crystal  case  theory  remark  result
α-cristobalite SiO2(101) slab with 4.9 single Si–OH groups per square nanometer of surface  reaction O-GaMe2* + N2O → O-GaMe(OMe)* + N2 (oxidant's insertion; following O-H* + GaMe3 → O-GaMe2* + CH4; the grafted Ga is bonded to one O and one OH of the surface), computational cell spanning 1.63 nm^2  HSE06-D3(BJ)//r2SCAN+rVV10 with a CCSD(T) cluster correction  not checked against measurements  energy barrier relative to the adsorbed reactants 2.11 eV; transition state energy E_TS referenced to the non-interacting reactants 1.85 eV; reverse activation barrier E_a,r with respect to the adsorbed products 5.41 eV; overall barrier height including desorption, max(E_j − E_i) over all states i and later states j 2.11 eV
otherwise Cl-covered Si(001)-2×1  reaction I* + H* → HI(g) (recombinative desorption) at the two atoms of one dimer (Si-I and Si-H), 2.36 nm² cell  r2SCAN+rVV10  this method missed its lab check on barriers; the saddle may be that of another motion  activation energy E_a 2.46 eV; reverse activation barrier E_a,r with respect to the adsorbed products 0.10 eV; overall barrier height including desorption, max(E_j − E_i) over all states i and later states j 3.11 eV